| formula | space group | system | theory | remark | result |
|---|---|---|---|---|---|
| regular O atom near the interface of Al2O3 on cation-terminated In0.5Ga0.5As(001) | - | 1.0 Å into the amorphous Al2O3 from interface 1, the upper cation-terminated (001) face of In0.5Ga0.5As against Al2O3, total charge +1, reaction: H in a bond of the channel → H on the interface's O | HSE06 + transition-state theory with a kT/h prefactor | one path at one site in one model; not checked against measurements | log10 of the zero-point-corrected forward rate per second (at 125 °C) 9.2; log10 of the zero-point-corrected forward rate per second (at 400 °C) 10.9; log10 of the zero-point-corrected reverse rate per second (at 125 °C) -3.7; log10 of the zero-point-corrected reverse rate per second (at 400 °C) 3.3 |
| rutile GeO2 | P4_2/mnm | oxygen-site arsenic, μ_i = μ_i(pure element) for every species | HSE06 hybrid DFT | an unsure finite-size correction; not checked against measurements | formation energy with Fermi level in mid gap 6.69 eV; most stable charge with Fermi level in mid gap 5 e; formation energy with Fermi level at valence band top (charge +5) -2.75 eV |
| bare silicon (001) surface with a 2×1 reconstruction | - | gain peak (mostly the symmetric Ge-H stretch of GeH3 bonded to Ge) in the infrared difference spectrum (after less before, reacting groups only, field normal to the surface, 20 cm-1 line width) of the step GeH4(g) → GeH3* + H* (at neighbouring atoms of two dimers in one row (bare Si and bare Ge)), lateral cell size 2.4 nm² | r2SCAN+rVV10 | not checked against measurements; the product may have lower forms | infrared intensity gained (per cell, as that of one line of the same height) 32 km/mol |
| Al[CH3CH(CH2)CH3]2 adsorbed on NiAl(100) terminated by a layer of Al atoms | - | - | rev-vdW-DF2 | this method missed its lab check; some starts fell apart, so it may be short-lived | formation energy (against Al(s), CH4(g) and H2(g)) 3.56 eV |
| PtSSe over PtSe2 (Se, Pt and S planes from the bottom up) under AbC AcB-to-AbC BaC sliding | - | site order bottom to top, uppercase = anion, coherently strained layers | optB86b-vdW | not checked against measurements; sensitive to the choice of valence shells | interlayer binding energy (in AbC BaC stacking) 23.90 meV/Å²; sliding barrier (out of AbC BaC stacking) 28.53 meV per unit cell; sliding barrier per area (out of AbC BaC stacking) 2.451 meV/Å²; sliding barrier (out of AbC AcB stacking) 26.31 meV per unit cell; peak interlayer shear stress (out of AbC BaC stacking) 586 MPa |
| atomic Cl adsorbed on Al/Rh-terminated RhAl(110) precovered with 6.9 Al(CH3) per nm² | - | 1.01 nm² cell | optB88-vdW//rev-vdW-DF2 | the same calculation in rev-vdW-DF2 missed its lab check on clean surfaces; the layer rearranges into a higher form than its reference, and a lower one may exist | adsorption energy (negative if bound) -2.82 eV; change in adsorption energy from the clean surface (positive if weaker) 0.68 eV |
| clean Mo(110) | - | band of the C-O stretch of CO bonded to W (2 modes per cell) at the reacting site after the step W(CO)6 → W(CO)5* + CO*, lateral cell size 1.1 nm² | rev-vdW-DF2 | not checked against measurements; the product may have lower forms | infrared intensity (per cell, field normal to the surface) 640 km/mol |
| H-covered Si0.5Ge0.5(100) surface (2×1, 1 H on each dimer atom) | - | etch step (*Ge)(*Si)Ge(OH)2 + H2O(g) + H2O(g) → (*Ge)Ge(OH)3 + *SiH + H2O(g) (H2O breaking the Ge-Si back bond, with a second H2O as the proton's relay; once the site has reacted with 1 H2O), the Ge whose 2.40 Å bond is severed, initially bonded to O (1.79, 1.80 Å), Si (2.40 Å) and Ge (2.44 Å), simulation cell of 1.22 nm² | transition-state theory on rev-vdW-DF2//r2SCAN+rVV10 | r2SCAN+rVV10 missed its lab check on barriers; a lower path may exist; one random arrangement of the alloy | log10 of the rate constant of crossing the barrier in s⁻¹ (from the adsorbed state, 25 °C) -23.0; log10 of the rate constant of crossing the barrier in s⁻¹ (from the adsorbed state, 250 °C) -8.3; log10 of the rate constant of crossing the barrier in s⁻¹ (from the adsorbed state, 600 °C) -0.5 |
| the gas-phase reaction MoH2Cp2 + Si(OCH3)(OSiH3)3 → MoH(OSi(OSiH3)3)Cp2 + CH4 | - | second reactant: a molecular model of a methoxy group; surface modeled: silica | ωB97X-D3(BJ) | - | reaction entropy at 298 K and 1 bar -77.8 J/(mol K); zero-point contribution to the reaction enthalpy 2.1 kJ/mol |
| CH3OH* decomposition to CH2OH* + H* over Ir(211) in the presence of coadsorbed ethylcyclopentadienyl (EtCp) at 1.6 nm⁻² | - | simulation cell of 1.82 nm² in the surface plane | harmonic transition-state theory on r2SCAN+rVV10//rev-vdW-DF2 | the same calculation in rev-vdW-DF2 missed its lab check on clean surfaces' barriers; the barrier may be too high, as the path starts above the reactants' lowest state; any barrier to entering the layer is left out | log10 of the reaction probability per collision from the gas (300 °C, if the layer doesn't block it) 0.0 |
| fluorinated wz-ZnO(10-10), 11.9 F/nm² | - | etch step *ZnF + *O + HF(g) + H2O(g) → *ZnF-F + *O-H + H2O(g), where F is shared with Zn and Zn (HF splitting its H-F bond over ZnF and O, with H2O as the proton's relay), r(Zn–O) 1.88, 1.93 and 1.99 Å, r(Zn–F) 2.05 Å in the initial state, 1.34 nm² cell | r2SCAN+rVV10 | the surface is metastable, as it has a lower form | change in the cell's outward dipole (after the step, with any gaseous product gone, from the surface before the step) 0.15 e Å |
| beta-Si3N4 | P6_3/m | silicon-site carbon, N↑ − N↓ equivalent to 1 μB at q = -3 and 0 μB at q = -4 | DD-r2SCAN | one charge is never the lowest (negative U); it has rearranged away from the named sites; the same atoms are lower as another defect; an unsure charge correction; the carrier changes its orbital on the way; such barriers missed their lab check, and real ones can be far lower | classical capture barrier from the configuration-coordinate curves (electron capture at charge -3) 0.51 eV; Marcus capture barrier (electron capture at charge -3) 0.16 eV; Marcus capture barrier (hole capture at charge -4) 1.79 eV |
| fluorinated m-HfO2(-111), F areal density 18.3 × 10¹⁴ cm⁻² | - | ligand transfer F* + TiCl4 → Cl* + TiFCl3, which hands Cl to a top Hf atom (originally bonded to 5 F and 3 O; already with 2 Cl in place of as many F; already 2.8 Å from its original site), lateral cell area of 1.31 nm² | RPBE//r2SCAN+rVV10 | r2SCAN+rVV10 missed its lab check on barriers; a higher saddle may lie on the way; a ligand has nearly transferred in the adsorbed state; a lower path may exist; a more strongly bound state lies off this path; includes a rearrangement after desorption; the barrier may be largely the molecule's release from another site; the starting surface has a lower form; the surface is metastable, as it has a lower form | overall barrier (largest rise from any state to a later one, desorption included) 2.27 eV |
| Mo3Si | Pm-3n | vacancy-mediated tungsten diffusion, substitutional on the Mo site, paired with V_Mo | RPBE on r2SCAN geometries | the same calculation in r2SCAN missed its lab check; an upper bound | activation energy of diffusion at a fixed vacancy concentration 2.97 eV |
| transition state for diffusion of Cl into the Ni-terminated δ-Ni2Si(100) surface | - | axes b < a < c, 1.9 Cl atoms/nm², between its most stable site on the surface and that 2.15 to 4.3 Å deep | rev-vdW-DF2 | a whole plane shifted sideways, so it may depend on the slab's size; the saddle leads to a state with a displaced host atom | vibrational frequency of Cl in the fixed host (lower of two modes across the path) 183 cm⁻¹; vibrational frequency of Cl in the fixed host (higher of two modes across the path) 293 cm⁻¹ |
| Mo at the (11-21)[1-100] symmetric tilt grain boundary in hcp Ru | - | 1.19 solute atoms per nm² | GGA-PBEsol | the same calculation in r2SCAN missed its lab check | segregation energy from its most stable site in bulk Ru (negative if bound) (most stable site) -0.18 eV |